I2(ads) on hex. MoSi$_2$(10-11) (Si-term.) by rev-vdW-DF2 (remark: this method missed its lab check; some starts fell apart, so it may be short-lived) → adsorption energy (negative if bound) -0.98 eV, formation energy (against HI(g) and H2(g)) -0.96 eV
amorphous HfO$_2$ with 6.7 OH/nm², HfCl4 adsorbed on a full inhibitor layer of butanethiol (bound by BuSH + OH* → C4H9S* + H2O; 3.3 per nm²), 1.19 nm² supercell, gas pressure 10 Pa by transition-state theory on rev-vdW-DF2//r2SCAN+rVV10 (remark: not checked against measurements; one patch of a glass that a learned potential made; with estimated vibrations) → log10 of the equilibrium fractional coverage by the intact molecule, ignoring reactions (250 °C) -2.4
non-crystalline Ga-Zn oxide of metal composition Ga:Zn = 5:1, O atom (neighbours Ga at 1.85 Å (which has 4 O), Ga at 1.87 Å (4 O), Ga at 2.03 Å (4 O); 2.97 Å from the defect) at an O vacancy (charge +2; the missing O was bonded to 3 Ga and 1 Zn; nearest metals Ga at 1.9 Å, Zn at 2.4 Å, Ga at 2.4 Å, Ga at 2.5 Å and Ga at 3.2 Å) by r2SCAN ΔSCF (remark: not checked against measurements; a learned potential made the glass; without the cell's charged background, about 0.2 eV higher per unit of positive charge) → core-level O 1s binding-energy shift (relative to its element's mean in the defect-free film) 0.59 eV
amorphous indium gallium zinc oxide with an atomic ratio of In:Ga:Zn = 1:3:6, Ga atom (bonded to 4 O; 3.15 Å from the defect) at an O vacancy holding one H (charge -1; as H on metal; the missing O was bonded to 1 In and 2 Zn; nearest metals Zn at 1.8 Å, In at 2.1 Å, Zn at 2.8 Å, Zn at 2.8 Å and Zn at 3.0 Å) by r2SCAN (remark: not checked against measurements; a learned potential made the glass; it may ionize in a larger cell; metals trap two of the electrons, and in HSE06 such forms are almost never as stable as charge +1; without the cell's charged background, about 0.2 eV higher per unit of positive charge; with the core hole its sign may differ) → initial-state Ga 1s binding-energy shift (relative to its element's mean in the defect-free film) -0.31 eV, initial-state Ga 1s binding-energy shift (relative to the same atom without the defect) -0.04 eV
shorted metal-ferroelectric-metal structure of Pca2_1 HfO$_2$(001) with Mo(110) as top and bottom electrodes, film thickness 6 cation planes, BCC Mo electrodes strained to the film, sharp interfaces, single domain, cubic fluorite reference for P by HSE06 band edges on the r2SCAN+rVV10 line-up (remark: this method missed its lab check; the film is so thin that its interfaces distort its middle) → electron barrier (interface that the polarization points away from) 2.41 eV, electron barrier (interface that the polarization points toward) 2.61 eV, hole barrier (interface that the polarization points away from) 3.78 eV, hole barrier (interface that the polarization points toward) 3.58 eV
NEt3 adsorbed on Si(100)-(2×1), with one OH and one H on each dimer, and every OH on the same side of the row, coverage 0.85 × 10¹⁴ cm⁻², molecular state by r2SCAN+rVV10 → net Bader charge on the adsorbate 0.10 e, vacuum level shift on adsorption -0.53 eV
Ru (P63/mmc), free-standing 2.99 nm thick (0001) film, 14 atomic layers, with 7.9 O atoms/nm² adsorbed in an ordered layer on the top face by RPBE on rescaled r2SCAN geometries (remark: this method missed its lab check on elements' work functions) → work function (mean of the top and bottom faces) 5.18 eV
reaction AlH3(N(CH3)3)* → AlH3* + N(CH3)3* on Al/Ni-terminated NiAl(110) precovered with 22.4 Ni per nm², in-plane cell area 0.94 nm² by harmonic transition-state theory on rev-vdW-DF2 (remark: this method missed its lab check on clean surfaces' barriers; a bond is so stretched that an adsorbate may be little more than its pieces; an adsorbed state may be short-lived; it may split as it lands; the barrier may be far too high, as the path may not begin at the reactant's lowest pose; only an estimate, as no saddle converged; may be too fast, as any rise to the separated fragments isn't counted) → log10 of the forward rate constant in s⁻¹ (200 °C) 2.6, log10 of the forward rate constant in s⁻¹ (300 °C) 4.5, log10 of the forward rate constant in s⁻¹ (400 °C) 5.8